Computed values

formula	symmetry	system	method	remark	highest-frequency Γ mode without LO–TO splitting [cm^-1]
triclinic CuAgAl₂C₂O₂Cl₈	P1, No. 1	-0.75% uniaxial strain parallel to [010]	r2SCAN+D3(BJ)	without LO-TO splitting	2200